Relaxed structures from a DFT study of these cases:
- a regular Si-Si bond with added H and F near the interface of SiO2 on Si(001) (model 3)
- a regular Si-Si bond near the interface of SiO2 on Si(001) (model 3)

They can include metastable forms and reference structures, such as a clean host or a free molecule. Learned potentials proposed many of the starting structures, and made any amorphous part.

A periodic cell (FH7O69Si133, charge +2), relaxed in HSE06:
210
Lattice="10.8886 0 0 0 10.8886 0 0.5359 0.1607 30.0152" pbc="T T T"
O 2.828 8.195 0.179
O 8.322 2.72 0.281
Si 4.394 4.105 0.645
Si 1.678 7.104 0.625
Si 3.942 9.319 0.643
Si 1.287 1.27 0.711
Si 7.257 1.572 0.79
Si 7.461 7.379 0.791
Si 9.152 9.09 0.757
Si 9.438 3.777 0.871
Si 2.833 5.419 1.863
Si 2.831 0.033 1.975
Si 8.323 5.523 1.988
Si 0.099 8.205 1.977
Si 5.587 8.215 1.952
Si 5.669 2.765 2.06
Si 8.313 10.846 2.094
Si 0.063 2.613 2.181
Si 4.226 1.385 3.327
Si 1.497 4.093 3.318
Si 4.229 6.771 3.262
Si 1.457 9.571 3.344
Si 6.975 4.168 3.394
Si 9.721 6.795 3.378
Si 6.85 9.575 3.403
Si 9.64 1.266 3.514
Si 2.857 8.161 4.621
Si 2.863 2.747 4.681
Si 8.296 2.744 4.736
Si 0.17 5.438 4.726
Si 5.561 5.478 4.712
Si 8.286 8.177 4.673
Si 5.537 0.049 4.753
Si 0.151 10.85 4.809
Si 1.525 6.826 6.044
Si 4.176 9.527 6.037
Si 1.509 1.386 6.068
Si 6.92 1.405 6.086
Si 4.214 4.106 6.056
Si 9.681 4.083 6.071
Si 6.934 6.834 6.054
Si 9.631 9.503 6.091
Si 0.14 2.726 7.428
Si 5.571 2.763 7.425
Si 2.867 5.471 7.415
Si 8.299 5.453 7.388
Si 0.134 8.155 7.405
Si 5.562 8.197 7.397
Si 2.845 10.897 7.408
Si 8.289 10.911 7.418
Si 4.205 1.388 8.741
Si 9.663 6.796 8.746
Si 9.655 1.374 8.786
Si 1.506 4.094 8.757
Si 6.948 4.113 8.773
Si 4.223 6.839 8.777
Si 1.471 9.543 8.757
Si 6.907 9.563 8.76
Si 5.55 0.057 10.105
Si 2.87 2.741 10.109
Si 8.297 2.748 10.14
Si 11.02 5.434 10.092
Si 5.595 5.479 10.122
Si 2.842 8.206 10.117
Si 8.284 8.17 10.057
Si 11.019 10.898 10.132
Si 1.49 6.793 11.431
Si 9.617 9.512 11.425
Si 1.521 1.375 11.464
Si 6.882 1.413 11.485
Si 4.238 4.107 11.462
Si 9.688 4.097 11.487
Si 6.963 6.84 11.469
Si 4.181 9.614 11.464
Si 10.955 8.104 12.741
Si 5.579 8.253 12.742
Si 11.084 2.738 12.812
Si 2.872 5.458 12.792
Si 8.327 5.47 12.828
Si 8.242 10.878 12.751
Si 2.851 0.069 12.897
Si 5.552 2.787 12.894
Si 9.623 1.357 14.026
Si 1.413 9.455 14.047
Si 4.209 6.933 14.066
Si 1.567 4.093 14.187
Si 6.979 4.152 14.212
Si 9.684 6.787 14.226
Si 6.846 9.598 14.178
Si 4.2 1.459 14.323
Si 10.791 10.687 15.318
Si 5.678 5.708 15.439
Si 2.781 8.184 15.44
Si 8.354 2.687 15.457
Si 11.113 5.434 15.545
Si 8.311 8.249 15.481
Si 5.586 0.094 15.637
Si 3.062 3.03 15.717
O 1.05 0.784 16.2
H 1.855 0.305 16.51
Si 10.053 3.704 16.694
Si 6.544 7.458 16.655
Si 3.94 9.714 16.75
Si 7.274 1.213 16.921
Si 4.235 4.671 16.862
Si 1.796 6.594 16.864
Si 9.343 9.749 16.906
O 2.309 2.584 17.177
Si 0.765 2.119 17.285
O 3.023 5.644 17.39
H 2.985 10.674 17.413
O 8.33 10.934 17.411
H 9.653 4.037 18.074
O 5.113 4.134 18.115
O 6.84 2.138 18.187
O 1.096 7.272 18.158
O 9.939 8.937 18.184
Si 5.235 8.659 18.313
O 11.188 1.296 18.574
Si 6.364 3.505 18.92
O 7.59 4.593 19.009
Si 10.668 7.707 18.972
O 9.691 6.397 19.072
F 7.317 7.109 19.057
O 5.955 9.882 19.117
O 4.683 7.596 19.402
Si 8.25 5.933 19.635
Si 10.961 1.32 20.192
O 5.863 3.144 20.386
O 11.125 8.238 20.413
O 9.384 1.277 20.555
O 0.737 2.697 20.647
Si 5.71 10.419 20.649
O 4.698 0.782 20.697
O 0.753 10.856 20.773
O 3.305 2.956 21.021
Si 4.691 7.646 21.045
Si 4.755 2.315 21.234
O 8.229 5.97 21.223
O 7.107 10.931 21.215
O 1.709 5.012 21.416
Si 10.983 9.51 21.412
O 3.199 7.263 21.499
O 5.084 9.165 21.461
Si 8.626 0.303 21.627
Si 1.851 3.395 21.587
O 9.398 9.772 21.606
O 5.766 6.621 21.665
Si 2.443 6.113 22.348
Si 7.083 6.012 22.388
O 5.249 2.395 22.763
O 0.785 9.198 22.818
O 6.869 4.498 22.871
O 8.693 0.97 23.075
O 1.551 2.85 23.063
O 3.58 5.295 23.153
O 1.424 6.755 23.405
O 7.551 6.957 23.598
Si 6.117 3.357 23.739
H 1.875 3.295 23.853
Si 0.65 8.057 23.963
O 9.997 7.671 24.165
Si 8.093 1.144 24.563
O 7.142 2.448 24.57
Si 3.88 5.07 24.72
O 5.158 4.103 24.79
Si 8.609 7.195 24.811
O 7.251 10.7 24.946
O 2.585 4.283 25.296
O 1.273 8.583 25.334
O 4.136 6.498 25.397
O 9.339 1.411 25.545
O 8.8 5.779 25.574
O 8.07 8.347 25.814
O 5.519 8.752 25.771
H 2.799 10.548 25.801
Si 6.943 9.503 26
O 0.75 2.662 26.205
Si 2.134 9.406 26.436
Si 4.581 7.624 26.474
Si 2.012 3.566 26.633
Si 10.154 2.202 26.688
O 9.355 3.572 27.045
O 3.258 8.374 27.024
Si 9.001 5.157 27.055
O 3.172 2.649 27.266
O 5.351 4.155 27.467
O 6.939 10.188 27.467
O 5.406 6.83 27.625
O 1.134 9.951 27.586
O 1.646 4.741 27.661
O 10.212 5.999 27.746
O 5.377 1.45 27.776
O 10.349 1.146 27.902
O 7.634 5.379 27.873
Si 4.586 2.834 28.019
Si 6.056 5.444 28.162
Si 6.155 0.238 28.523
Si 0.603 5.513 28.611
Si 11.034 10.733 28.596
O 9.934 9.698 29.193
O 1.405 6.72 29.318
O 5.104 10.197 29.329
H 7.714 7.301 29.375
O 7.215 0.932 29.513
O 4.371 3.14 29.599
H 2.349 2.34 29.708
O 10.933 4.457 29.683
O 5.804 5.338 29.764
O 0.937 0.311 29.923

A periodic cell (FH7O69Si133, charge +1, net moment 1 μB), relaxed in HSE06:
210
Lattice="10.8886 0 0 0 10.8886 0 0.5359 0.1607 30.0152" pbc="T T T"
O 2.845 8.201 0.185
O 8.325 2.728 0.282
Si 4.41 4.103 0.619
Si 1.702 7.106 0.637
Si 1.296 1.263 0.694
Si 3.958 9.323 0.656
Si 7.266 1.569 0.781
Si 7.474 7.383 0.805
Si 9.175 9.088 0.769
Si 9.433 3.778 0.904
Si 2.859 5.421 1.863
Si 2.838 0.041 1.979
Si 5.674 2.766 2.049
Si 8.325 5.53 2.012
Si 0.119 8.206 1.99
Si 5.602 8.223 1.967
Si 8.331 10.854 2.096
Si 0.069 2.599 2.183
Si 4.234 1.398 3.33
Si 1.508 4.095 3.312
Si 4.242 6.78 3.276
Si 6.969 4.173 3.402
Si 9.731 6.806 3.392
Si 1.469 9.583 3.358
Si 6.866 9.591 3.411
Si 9.649 1.274 3.534
Si 2.873 8.178 4.637
Si 2.876 2.764 4.685
Si 8.303 2.764 4.748
Si 0.188 5.451 4.728
Si 5.57 5.492 4.731
Si 8.303 8.198 4.687
Si 5.553 0.07 4.758
Si 0.17 10.867 4.829
Si 1.534 1.411 6.087
Si 6.929 1.428 6.1
Si 4.217 4.124 6.072
Si 9.691 4.113 6.08
Si 1.534 6.845 6.054
Si 6.946 6.859 6.067
Si 9.643 9.527 6.108
Si 4.197 9.551 6.051
Si 2.885 0.043 7.434
Si 8.302 0.053 7.435
Si 0.154 2.757 7.433
Si 5.582 2.79 7.442
Si 2.874 5.495 7.431
Si 8.318 5.494 7.407
Si 0.151 8.186 7.419
Si 5.584 8.227 7.416
Si 4.25 1.415 8.793
Si 9.671 1.413 8.795
Si 1.505 4.126 8.775
Si 6.958 4.151 8.779
Si 4.233 6.87 8.783
Si 9.67 6.851 8.774
Si 1.491 9.584 8.762
Si 6.928 9.598 8.788
Si 11.04 0.054 10.136
Si 2.875 2.772 10.123
Si 8.31 2.791 10.143
Si 5.61 5.519 10.129
Si 11.022 5.484 10.108
Si 2.859 8.249 10.117
Si 8.309 8.238 10.111
Si 5.616 0.091 10.176
Si 1.491 6.854 11.427
Si 1.529 1.408 11.489
Si 4.243 4.143 11.455
Si 9.663 4.16 11.495
Si 6.96 6.896 11.483
Si 4.197 9.641 11.482
Si 9.662 9.597 11.479
Si 6.989 1.455 11.562
Si 11.103 2.829 12.797
Si 2.895 5.541 12.759
Si 10.986 8.172 12.77
Si 5.596 8.308 12.779
Si 2.87 0.094 12.915
Si 8.392 0.08 12.92
Si 5.554 2.805 12.874
Si 8.301 5.527 12.854
Si 1.577 4.192 14.136
Si 4.219 6.953 14.081
Si 1.478 9.472 14.103
Si 9.683 1.638 14.203
Si 6.863 4.236 14.197
Si 9.65 6.893 14.218
Si 6.898 9.666 14.185
Si 4.225 1.471 14.311
Si 8.235 2.883 15.499
Si 11.088 5.525 15.476
Si 5.53 5.67 15.482
Si 2.851 8.198 15.507
Si 8.171 8.223 15.49
O 10.706 1.1 15.614
Si 2.914 2.93 15.639
Si 5.598 0.106 15.652
Si 0.321 10.33 15.902
O 1.917 2.166 16.739
Si 9.9 3.963 16.709
Si 6.721 7.099 16.843
Si 7.279 1.252 16.91
Si 4.077 4.551 16.878
Si 1.748 6.605 16.865
Si 4.084 9.65 16.85
H 1.362 10.526 16.931
Si 0.325 2.104 16.985
Si 9.248 9.613 16.967
O 8.366 10.964 17.314
O 2.881 5.552 17.424
H 3.232 10.587 17.633
O 4.993 4.025 18.12
H 9.546 4.321 18.084
O 0.948 7.264 18.12
O 6.882 2.176 18.205
O 10.882 1.276 18.334
Si 5.428 8.46 18.301
O 9.679 8.812 18.323
Si 6.29 3.507 18.935
Si 10.555 7.634 19.023
O 7.409 4.702 19.083
O 6.061 9.745 19.126
O 9.643 6.296 19.232
O 4.748 7.477 19.416
F 7.401 7.289 19.65
Si 8.189 5.918 19.827
Si 10.871 1.298 19.974
O 0.753 2.645 20.381
O 5.809 3.085 20.397
O 11.093 8.197 20.429
O 9.343 1.303 20.524
O 4.7 0.677 20.636
Si 5.739 10.322 20.618
O 0.686 10.833 20.551
O 3.264 2.83 21.023
Si 4.729 7.558 21.044
Si 4.723 2.198 21.209
O 7.092 10.912 21.23
O 1.702 4.947 21.312
Si 10.972 9.533 21.334
Si 1.78 3.319 21.439
O 8.243 5.695 21.408
O 3.217 7.194 21.464
O 5.119 9.081 21.46
Si 8.608 0.333 21.611
O 9.407 9.819 21.615
O 5.758 6.526 21.745
Si 2.403 6.057 22.266
Si 7.046 5.893 22.496
O 5.205 2.254 22.749
O 0.804 9.249 22.744
O 1.327 2.788 22.89
O 6.742 4.419 23.04
O 8.646 1.021 23.059
O 3.488 5.226 23.131
O 1.351 6.745 23.27
H 1.607 3.225 23.698
O 7.528 6.883 23.671
Si 5.982 3.218 23.792
Si 0.64 8.074 23.856
O 9.977 7.725 24.105
Si 8.06 1.109 24.558
O 7.012 2.332 24.649
Si 3.781 5.008 24.694
O 4.938 3.901 24.807
Si 8.644 7.174 24.811
O 7.303 10.61 24.925
O 1.295 8.556 25.236
O 2.435 4.345 25.299
O 4.17 6.423 25.349
O 9.305 1.422 25.535
O 8.926 5.764 25.562
O 5.537 8.7 25.754
H 2.805 10.515 25.775
O 8.093 8.286 25.858
Si 6.962 9.445 26
O 0.743 2.615 26.222
Si 4.582 7.566 26.425
Si 2.127 9.36 26.372
Si 1.987 3.553 26.634
Si 10.136 2.176 26.689
O 3.245 8.314 26.952
O 9.371 3.561 27.072
Si 9.047 5.154 27.054
O 3.205 2.665 27.2
O 5.426 4.12 27.443
O 1.114 9.897 27.522
O 6.934 10.165 27.454
O 5.388 6.793 27.604
O 1.646 4.675 27.727
O 5.374 1.428 27.77
O 7.661 5.414 27.831
O 10.243 5.99 27.775
O 10.327 1.096 27.884
Si 4.606 2.83 27.983
Si 6.085 5.43 28.136
Si 6.166 0.225 28.515
Si 0.624 5.502 28.648
Si 11.053 10.696 28.562
O 9.967 9.672 29.201
O 1.441 6.716 29.324
O 5.124 10.191 29.339
H 7.728 7.305 29.388
O 7.233 0.93 29.495
O 4.37 3.159 29.558
H 2.364 2.365 29.722
O 10.941 4.482 29.742
O 5.839 5.323 29.74
O 1.001 0.3 29.853

A periodic cell (FH7O69Si133, charge +1, net moment 1 μB), relaxed in HSE06:
210
Lattice="10.8886 0 0 0 10.8886 0 0.5359 0.1607 30.0152" pbc="T T T"
O 2.83 8.203 0.181
O 8.316 2.728 0.281
Si 4.393 4.096 0.639
Si 1.685 7.109 0.631
Si 3.945 9.326 0.648
Si 1.284 1.27 0.704
Si 7.256 1.573 0.787
Si 7.456 7.384 0.797
Si 9.157 9.085 0.762
Si 9.426 3.782 0.892
Si 2.836 5.42 1.86
Si 2.829 0.043 1.975
Si 8.312 5.53 2
Si 0.101 8.205 1.982
Si 5.584 8.223 1.958
Si 5.663 2.762 2.059
Si 8.314 10.85 2.089
Si 0.057 2.609 2.182
Si 4.218 1.395 3.333
Si 1.489 4.101 3.314
Si 4.221 6.781 3.264
Si 1.452 9.583 3.344
Si 6.958 4.175 3.396
Si 9.713 6.805 3.385
Si 6.846 9.59 3.403
Si 9.629 1.273 3.517
Si 2.85 8.174 4.622
Si 2.855 2.763 4.682
Si 8.286 2.757 4.736
Si 0.165 5.449 4.727
Si 5.549 5.491 4.714
Si 8.281 8.196 4.676
Si 5.533 0.063 4.755
Si 0.144 10.863 4.807
Si 1.515 6.843 6.046
Si 6.92 6.856 6.049
Si 4.168 9.544 6.038
Si 1.494 1.407 6.065
Si 6.909 1.425 6.09
Si 4.199 4.126 6.06
Si 9.669 4.102 6.071
Si 9.625 9.524 6.094
Si 8.285 0.049 7.42
Si 5.558 2.788 7.426
Si 11.019 2.75 7.429
Si 2.857 5.495 7.422
Si 8.284 5.48 7.381
Si 5.553 8.217 7.4
Si 11.014 8.177 7.408
Si 2.831 10.919 7.399
Si 4.182 1.414 8.732
Si 9.643 6.822 8.741
Si 9.642 1.409 8.793
Si 1.49 4.122 8.76
Si 6.93 4.153 8.769
Si 4.212 6.865 8.786
Si 1.463 9.569 8.757
Si 6.902 9.588 8.755
Si 5.537 0.087 10.079
Si 2.859 2.773 10.111
Si 8.279 2.798 10.134
Si 5.582 5.508 10.137
Si 10.998 5.468 10.088
Si 2.832 8.237 10.122
Si 8.272 8.196 10.063
Si 11.012 10.929 10.128
Si 6.842 1.471 11.446
Si 1.463 6.824 11.424
Si 9.607 9.552 11.418
Si 1.509 1.411 11.466
Si 4.215 4.139 11.476
Si 9.664 4.148 11.496
Si 6.945 6.88 11.486
Si 4.192 9.646 11.454
Si 10.951 8.153 12.745
Si 8.178 10.919 12.683
Si 11.061 2.778 12.809
Si 2.835 5.494 12.79
Si 5.558 8.288 12.766
Si 2.885 0.121 12.876
Si 5.534 2.815 12.907
Si 8.311 5.523 12.861
Si 9.512 1.412 13.956
Si 1.497 9.465 14.007
Si 4.188 6.935 14.068
Si 1.545 4.12 14.202
Si 6.944 4.193 14.231
Si 6.847 9.678 14.157
Si 9.682 6.86 14.253
Si 4.19 1.496 14.36
Si 11.011 10.953 15.085
Si 5.644 5.75 15.442
Si 8.226 8.301 15.444
Si 8.359 2.754 15.465
Si 2.814 8.226 15.468
Si 11.08 5.458 15.555
Si 5.57 0.112 15.666
Si 3.022 3.05 15.76
O 1.006 1.03 16.015
H 10.47 10.123 16.368
Si 10.056 3.733 16.749
Si 1.759 6.642 16.848
Si 6.733 7.238 16.814
Si 3.996 9.684 16.837
Si 7.252 1.293 16.911
Si 4.197 4.714 16.864
Si 9.115 9.65 17.07
Si 0.772 2.092 17.234
O 2.289 2.671 17.233
O 8.335 0.126 17.427
O 2.988 5.704 17.392
H 3.056 10.6 17.543
H 9.525 4.127 18.065
O 5.045 4.177 18.146
O 0.997 7.326 18.116
O 6.854 2.251 18.171
Si 5.368 8.527 18.291
O 9.756 8.895 18.337
O 11.194 1.223 18.515
Si 6.319 3.586 18.935
Si 10.619 7.682 19.035
O 7.476 4.743 19.08
O 6.034 9.8 19.102
O 9.689 6.355 19.199
O 4.754 7.519 19.42
F 7.437 7.333 19.604
Si 8.239 5.972 19.808
Si 10.993 1.289 20.127
O 5.848 3.142 20.396
O 11.15 8.231 20.446
O 9.422 1.255 20.538
O 0.767 2.675 20.574
Si 5.767 10.358 20.613
O 4.752 0.727 20.657
O 0.789 10.847 20.767
Si 4.76 7.595 21.05
O 3.314 2.868 21.065
Si 4.779 2.249 21.224
O 7.151 10.902 21.194
O 1.761 4.983 21.371
O 8.295 5.772 21.394
Si 11.024 9.515 21.429
Si 1.853 3.362 21.55
O 3.257 7.236 21.512
O 5.155 9.117 21.459
Si 8.657 0.307 21.62
O 5.802 6.557 21.723
O 9.447 9.786 21.663
Si 2.475 6.083 22.321
Si 7.091 5.936 22.48
O 5.281 2.294 22.757
O 0.827 9.192 22.838
O 1.473 2.861 23.029
O 6.813 4.455 23.021
O 8.673 1.008 23.061
O 3.583 5.254 23.159
O 1.431 6.723 23.363
O 7.547 6.924 23.666
H 1.773 3.321 23.818
Si 6.063 3.259 23.795
Si 0.674 8.022 23.948
O 10.017 7.647 24.166
Si 8.099 1.112 24.562
O 7.09 2.367 24.648
Si 3.852 5.02 24.724
O 5.034 3.94 24.827
Si 8.642 7.165 24.837
O 7.314 10.629 24.936
O 2.508 4.328 25.309
O 1.3 8.513 25.336
O 4.194 6.436 25.4
O 9.352 1.398 25.535
O 8.848 5.742 25.586
O 5.559 8.709 25.768
H 2.807 10.5 25.789
O 8.116 8.304 25.867
Si 6.982 9.46 26.009
O 0.761 2.634 26.223
Si 2.152 9.353 26.428
Si 4.618 7.581 26.465
Si 2.011 3.556 26.642
Si 10.162 2.172 26.69
O 3.291 8.332 27.008
O 9.372 3.541 27.071
Si 9.033 5.13 27.07
O 3.207 2.653 27.225
O 5.406 4.136 27.469
O 6.949 10.173 27.464
O 5.439 6.809 27.634
O 1.155 9.906 27.581
O 1.664 4.691 27.72
O 10.246 5.978 27.748
O 5.386 1.435 27.77
O 10.357 1.101 27.891
O 7.672 5.37 27.893
Si 4.608 2.828 28.002
Si 6.092 5.428 28.172
Si 6.166 0.227 28.518
Si 0.622 5.502 28.635
Si 11.056 10.697 28.588
O 9.953 9.671 29.194
O 1.423 6.723 29.317
O 5.114 10.193 29.33
H 7.707 7.312 29.38
O 7.225 0.931 29.504
O 4.37 3.142 29.578
H 2.339 2.348 29.703
O 10.932 4.477 29.721
O 5.824 5.323 29.771
O 0.962 0.296 29.905

A periodic cell (FH7O69Si133), relaxed in HSE06:
210
Lattice="10.8886 0 0 0 10.8886 0 0.5359 0.1607 30.0152" pbc="T T T"
O 2.814 8.175 0.186
O 8.317 2.696 0.279
Si 1.66 7.089 0.635
Si 3.928 9.301 0.65
Si 4.395 4.106 0.672
Si 9.132 9.085 0.744
Si 1.281 1.262 0.75
Si 7.243 1.562 0.803
Si 7.451 7.359 0.777
Si 9.436 3.761 0.853
Si 2.813 5.4 1.87
Si 5.574 8.185 1.943
Si 8.315 5.498 1.972
Si 0.075 8.186 1.973
Si 2.819 10.892 1.99
Si 5.662 2.749 2.076
Si 8.289 10.82 2.098
Si 0.047 2.607 2.191
Si 4.219 1.352 3.333
Si 1.486 4.066 3.33
Si 4.218 6.741 3.259
Si 1.444 9.533 3.346
Si 6.979 4.137 3.395
Si 9.705 6.759 3.373
Si 6.832 9.534 3.404
Si 9.628 1.234 3.506
Si 2.837 8.114 4.621
Si 2.842 2.699 4.682
Si 8.28 2.695 4.736
Si 0.146 5.397 4.73
Si 5.543 5.431 4.699
Si 8.258 8.121 4.673
Si 0.129 10.806 4.798
Si 5.517 10.887 4.756
Si 4.201 4.054 6.043
Si 1.506 6.775 6.044
Si 4.155 9.469 6.04
Si 1.487 1.329 6.064
Si 6.906 1.347 6.083
Si 9.663 4.024 6.073
Si 6.905 6.768 6.056
Si 9.613 9.446 6.071
Si 5.544 2.701 7.41
Si 11.002 2.654 7.427
Si 2.847 5.405 7.403
Si 8.263 5.374 7.388
Si 5.527 8.118 7.4
Si 10.989 8.095 7.394
Si 2.809 10.826 7.402
Si 8.269 10.835 7.404
Si 4.181 1.315 8.713
Si 1.488 4.024 8.737
Si 9.627 6.725 8.724
Si 6.898 9.469 8.738
Si 9.635 1.279 8.781
Si 6.921 4.021 8.78
Si 4.183 6.758 8.79
Si 1.433 9.469 8.755
Si 5.524 10.845 10.042
Si 8.258 2.617 10.133
Si 2.839 2.654 10.084
Si 5.567 5.391 10.124
Si 10.984 5.359 10.051
Si 2.769 8.112 10.121
Si 8.259 8.077 10.063
Si 10.983 10.802 10.15
Si 4.202 4.002 11.441
Si 9.67 3.993 11.416
Si 1.387 6.709 11.447
Si 4.15 9.532 11.395
Si 6.858 1.235 11.464
Si 1.502 1.293 11.454
Si 6.934 6.748 11.479
Si 9.591 9.397 11.457
Si 2.807 5.365 12.736
Si 5.505 8.181 12.698
Si 5.524 2.62 12.818
Si 11.039 2.656 12.775
Si 8.325 5.325 12.78
Si 10.879 8 12.846
Si 8.17 10.69 12.794
Si 2.858 10.856 12.848
Si 9.582 1.247 13.947
Si 4.157 6.804 13.981
Si 1.46 9.383 14.033
Si 6.942 3.972 14.093
Si 1.525 4.02 14.152
Si 4.213 1.326 14.291
Si 9.543 6.626 14.322
Si 6.795 9.364 14.255
Si 5.811 5.698 15.195
Si 10.753 10.572 15.191
Si 8.356 2.593 15.394
Si 7.518 7.382 15.43
Si 2.82 8.101 15.433
Si 3.049 2.924 15.626
Si 11.084 5.324 15.581
H 9.753 9.538 15.582
Si 5.576 10.849 15.661
O 0.544 0.401 16.476
Si 10.069 3.536 16.68
Si 4.329 4.654 16.714
Si 3.979 9.568 16.832
Si 7.276 1.157 16.89
O 2.235 2.312 16.942
Si 1.814 6.527 16.854
Si 0.699 1.826 17.216
O 3.094 5.585 17.272
O 8.368 10.906 17.393
H 2.994 10.49 17.456
Si 7.264 7.709 17.734
H 9.583 3.923 18.018
O 5.129 4.088 18.005
O 10.163 8.887 18.058
Si 8.642 9.48 18.122
O 6.865 2.119 18.154
O 1.217 7.143 18.246
Si 5.297 8.683 18.519
O 0.387 1.464 18.744
Si 6.379 3.509 18.84
O 7.564 4.63 18.922
Si 10.767 7.668 18.976
O 9.73 6.406 19.068
Si 8.127 6.127 19.288
O 5.737 10.048 19.338
O 4.702 7.649 19.642
F 8.467 9.767 19.675
Si 10.954 1.35 20.304
O 5.85 3.185 20.319
O 11.079 8.268 20.445
O 9.364 1.242 20.64
O 0.745 10.863 20.845
O 0.661 2.69 20.936
O 7.899 6.348 20.882
Si 5.624 10.513 20.89
O 4.662 0.906 20.991
O 3.292 3.107 21.029
Si 4.751 2.489 21.279
Si 4.593 7.75 21.259
Si 11.001 9.516 21.486
O 7.059 10.921 21.485
O 1.614 5.04 21.571
O 3.086 7.329 21.643
Si 8.623 0.302 21.75
Si 1.852 3.426 21.71
O 4.954 9.27 21.696
O 9.479 9.828 21.946
O 5.613 6.747 21.999
Si 7.102 6.196 22.282
Si 2.384 6.135 22.469
O 5.26 2.726 22.794
O 7.08 4.651 22.775
O 0.925 9.15 22.822
O 8.7 1.099 23.144
O 1.743 2.851 23.207
O 3.553 5.309 23.216
O 7.763 7.082 23.459
O 1.42 6.729 23.61
Si 6.254 3.61 23.705
H 2.192 3.283 23.938
Si 0.743 8.125 24.049
O 10.095 7.822 24.352
Si 8.061 1.268 24.597
O 7.178 2.623 24.58
O 5.397 4.464 24.779
Si 3.957 5.171 24.76
Si 8.652 7.304 24.788
O 7.165 10.849 24.985
O 2.794 4.22 25.381
O 4.021 6.616 25.449
O 1.424 8.734 25.358
O 9.292 1.456 25.624
O 8.77 5.886 25.579
O 8.022 8.446 25.752
O 5.484 8.821 25.782
Si 6.904 9.592 25.98
H 2.894 10.698 25.974
O 0.759 2.7 26.19
Si 4.562 7.7 26.517
Si 2.201 9.528 26.523
Si 10.162 2.263 26.704
Si 2.029 3.578 26.651
O 9.382 3.652 27.028
Si 8.975 5.223 27.04
O 3.295 8.485 27.146
O 3.097 2.627 27.392
O 5.268 4.164 27.48
O 6.923 10.208 27.479
O 1.601 4.798 27.602
O 5.397 6.85 27.624
O 1.133 10.024 27.631
O 5.349 1.457 27.786
O 7.588 5.362 27.845
O 10.163 6.058 27.782
O 10.37 1.228 27.942
Si 4.548 2.828 28.063
Si 6.015 5.447 28.154
Si 6.13 0.245 28.535
Si 0.57 5.528 28.599
Si 11.012 10.788 28.628
O 9.904 9.736 29.186
O 1.388 6.711 29.324
O 5.083 10.197 29.338
H 7.702 7.278 29.362
O 7.189 0.94 29.52
O 4.384 3.117 29.646
O 10.923 4.433 29.649
H 2.355 2.309 29.736
O 5.781 5.336 29.759
O 0.888 0.324 29.982
